DFT results

Task: estimate the B2GP-PLYP-D3(BJ)//ωB97X-D3(BJ) result for the gas-phase dissociative electron attachment e⁻ + SnCl3(OSiH3) → SnCl3 + SiH3O⁻ (remark: not checked against measurements).
Answer: Eth (thermochemical, 0 K) 0.67 eV

Q: What does PBE0-D3(BJ)//ωB97X-D3(BJ) give for the gas-phase dissociative electron attachment e⁻ + MnH(CO)5 → Mn(CO)5 + H⁻ (remark: not checked against measurements)?
A: The Eth (thermochemical, 0 K) is 2.08 eV.

Q: What does CCSD(T)//ωB97X-D3(BJ) give for the gas-phase dissociative electron attachment e⁻ + InMe(iBu) → In(iBu) + CH3⁻ (remark: not checked against measurements)?
A: The Eth (thermochemical, 0 K) is 1.04 eV.

Task: estimate the ωB97M-V//ωB97X-D3(BJ) result for the gas-phase ion-pair formation e⁻ + HfF3(NH2) → HfF3⁺ + NH2⁻ + e⁻ (remark: not checked against measurements).
Answer: Eth (thermochemical, 0 K) 12.00 eV

Task: estimate the B2GP-PLYP-D3(BJ)//ωB97X-D3(BJ) result for the dissociative attachment of a free electron to Zn(GeH3)Cl (gas phase, products Zn(GeH3)⁻ and Cl) (remark: not checked against measurements).
Answer: Eth (thermochemical, 0 K) 3.06 eV

Task: estimate the B2GP-PLYP-D3(BJ)//ωB97X-D3(BJ) result for electron-impact ion-pair formation from gas-phase Se(SH)2 yielding Se(SH)⁺ and SH⁻ (remark: not checked against measurements; a ground state's spin is unsure).
Answer: Eth (thermochemical, 0 K) 8.95 eV

Task: estimate the r2SCAN-D4//ωB97X-D3(BJ) result for dissociative ionization of gaseous Sc(OH) by electron impact yielding Sc⁺ + OH + 2 e⁻ (remark: not checked against measurements; an electronic state is unsure).
Answer: Eth (thermochemical, 0 K) 11.25 eV

Task: estimate the ωB97M-V//ωB97X-D3(BJ) result for the gas-phase electron-impact dissociative ionization e + RuF(CO)3 → Ru(CO)3⁺ + F + 2e (remark: not checked against measurements).
Answer: Eth (thermochemical, 0 K) 11.53 eV